Computed values

MoOBr3 in P21/c | r2SCAN+U+rVV10 | Néel temperature: 11 K | mean-field ordering temperature: 38 K | Curie–Weiss temperature: 35 K | magnon band width: 37 meV | spin-wave velocity v_sw (maximum): 1.5 km/s | smallest spin wave velocity: 0.77 km/s
EuF6Na3 in R-3, no. 148 | r²SCAN | mean net atomic charge of Na from Bader analysis: 0.90 e | mean net atomic charge of Eu from Bader analysis: 2.28 e | mean net atomic charge of F from Bader analysis: -0.83 e
N4NiPu2Sr in Cmcm, no. 63 | r²SCAN | Fermi-level DOS including spin-orbit effects: 0.29 per eV per atom
Mg4CuGa5 in I4 | r²SCAN | unscreened free-carrier plasma energy ħω_p: 4.21 eV | lowest of the three principal unscreened plasma energies: 4.13 eV | lowest plasmon excitation energy: 13.17 eV | localized surface plasmon resonance quality factor −ε_1/ε_2 at 633 nm: 0.19 | total solar absorptance of an opaque surface: 33 % | VLT (10 nm film): 11 %
LaPtAl in Pbcm | r²SCAN | real permittivity ε′ at 633 nm: -1.8 | imaginary part of the relative permittivity at 633 nm: 19
LiTlSn2I6 in R3 | r2SCAN+rVV10 | principal component of the electric field gradient at the lithium site: 0.00 ×10²¹ V/m² | principal component of the electric field gradient at the thallium site: 1.42 ×10²¹ V/m² | η_Q(Tl): 0.00
BaCa3Pt in Pm-3m, no. 221 | r²SCAN | site-projected magnetic moment of Ba: 0.18 μB | site-projected magnetic moment of Pt: 0.10 μB
KRhTe2 in P-3m1, no. 164 | r2SCAN+rVV10 | calculated smallest same-k valence-to-conduction gap with SOC: 0.94 eV
HfN4Ta2 in Cmcm, no. 63 | r²SCAN | electronic density of states at the Fermi level N(E_F): 0.36 per eV per atom
AsGe3La2Pd4 in P4mm, no. 99 | r²SCAN | L*: 73 | CIELAB a*: -3 | b* (CIELAB color): 6 | CIELAB chroma: 7
GdGe2Pd2 in I4/mmm, no. 139 | r²SCAN (remark: metallic, and in good metals electrons carry most of the heat) | Pugh ratio (K/G): 2.97 | longitudinal wave speed c_L: 4.35 km/s | transverse sound velocity: 2.10 km/s | average elastic wave velocity v_m: 2.36 km/s | characteristic Debye temperature Θ: 266 K | minimum lattice thermal conductivity κ_min: 0.68 W/m-K
CrInMnS4 in Imma, no. 74 | r²SCAN | elastic stiffness constant C44: 42.6 GPa | elastic stiffness constant C55: 41.8 GPa | elastic stiffness constant C66: 21.8 GPa